When the reaction C2H3O2* → CH3* + CO2 at a full inhibitor layer of acetic acid (bound by AcOH + OH* → C2H3O2* + H2O; 3.8 per nm²) on amorphous-like RuO2 layer on Ru(0001) with 3.8 surface OH per nm² (modelling Ru's native oxide) (lateral cell area: 1.57 nm²) is calculated with transition-state theory on rev-vdW-DF2//r2SCAN+rVV10 (remark: r2SCAN+rVV10 missed its lab check on layers' densities and losses; a higher saddle may lie on the way; a structure isn't fully relaxed; faster ways of decomposing weren't searched; its electronic state is in doubt; one patch of a glass that a learned potential made; the loss may only thin the layer), the log10 of net reaction events per site per second at 150 °C, disregarding competing reactions is -9.1, the log10 of net reaction events per site per second at 250 °C, disregarding competing reactions is -4.7, the log10 of net reaction events per site per second at 350 °C, disregarding competing reactions is -1.8 and the log10 of net reaction events per site per second at 450 °C, disregarding competing reactions is 0.3.